Computed values

When OsLiRbO4 (I-4, No. 82) is calculated with DFT (r2SCAN), the E_hull is 114 meV/atom, the cohesion energy is 4.61 eV/atom, the density is 4.32 g cm⁻³ and the heat of formation with spin-orbit effects included is -1.499 eV/atom.
We ran DFT (r2SCAN) on AlZnBaF7 (P2_1/c, No. 14) and found that its second-order elastic constant C46 is 10.4 GPa.
When Ba2AsSe5 (Cm, No. 8) is calculated with r²SCAN+rVV10, the electric field gradient Vzz at Ba is 3.05 ×10²¹ V/m², the Ba-site field-gradient asymmetry parameter is 0.67, the magnitude of the Ba quadrupole coupling constant is 17.4 MHz, the highest nuclear quadrupole resonance frequency of barium is 9.31 MHz, the electric field gradient Vzz at As is 9.26 ×10²¹ V/m² and the As-site field-gradient asymmetry parameter is 0.46.
When Li4Ge (P2_13, No. 198) is calculated with DFT (r2SCAN), the Ge 4s PDOS per atom integrated over occupied states is 1.6, the VBM-referenced center of mass of the occupied Ge 4s partial DOS is -7.74 eV, the Ge 4p PDOS per atom integrated over occupied states is 4.2 and the VBM-referenced center of mass of the occupied Ge 4p partial DOS is -1.38 eV.
When NpKCs2O5 (Immm, No. 71) is calculated with DFT (r2SCAN), the Cs 5p PDOS per atom integrated over occupied states is 5.9, the VBM-referenced center of mass of the occupied Cs 5p partial DOS is -7.65 eV, the K 3p PDOS per atom integrated over occupied states is 6.0, the VBM-referenced center of mass of the occupied K 3p partial DOS is -12.75 eV, the Np 6d PDOS per atom integrated over occupied states is 1.8 and the VBM-referenced center of mass of the occupied Np 6d partial DOS is -3.14 eV.
We ran DFT (r2SCAN) on La2IrZn (P21/m) and found that its real part of the dielectric function at 633 nm is -3.6 and its imaginary dielectric function ε2(633 nm) is 14.
We ran r²SCAN+rVV10 shifted to the HSE06 gap on C18H18ClNO (P-1, No. 2) and found that its direct-transition absorption onset at α = 1 × 10⁴ cm⁻¹ is 3.89 eV, its calculated onset energy in excess of the band gap Eg is 0.05 eV, its direct-transition absorption onset at α = 10 × 10⁴ cm⁻¹ is 3.95 eV, its direct contribution to the absorption coefficient at 589 nm is 0.00 per μm and its maximum theoretical PV efficiency for a 0.5-micrometer-thick absorber (direct absorption only) is 0.1 %.
We ran DFT (r2SCAN) on Pd7Sc4Ge6 (Im-3m, No. 229) and found that its perceptual lightness L* is 76, its CIELAB a* (+ red, − green) is 4, its CIE b* is 8 and its colour coordinate C* (CIELAB) is 9.
When Fe7Co2 (P-3m1) is calculated with DFT (r2SCAN), the magnetic moment at the Co site is 1.94 Bohr magnetons.
We ran r²SCAN+rVV10 shifted to the HSE06 gap on CdAl2Br6Cl2 (P-3) and found that its direct-transition absorption onset at α = 1 × 10⁴ cm⁻¹ is 4.61 eV, its calculated onset energy in excess of the band gap Eg is 0.25 eV, its direct-transition absorption onset at α = 10 × 10⁴ cm⁻¹ is 4.85 eV, its direct contribution to the absorption coefficient at 589 nm is 0.00 per μm and its maximum theoretical PV efficiency for a 0.5-micrometer-thick absorber (direct absorption only) is 0.0 %.
When AlPdMg2Ba (P4/mmm, No. 123) is calculated with DFT (r2SCAN), the ωp is 2.59 eV, the vF,rms is 4.99 ×10⁵ m/s, the ρ·λ is 39.7 ×10⁻¹⁶ Ω m², the minimum plasma frequency is 2.52 eV, the ωp,max is 2.73 eV and the product of resistivity and electron mean free path along the most favourable axis is 35.2 ×10⁻¹⁶ Ω m².
When MnCaBaS3 (Pnma, No. 62) is calculated with DFT (r2SCAN), the electron effective mass along the b axis is 0.43 m0, the electron effective mass me* along the a direction is 0.97 m0 and the me* along c is 1.2 m0.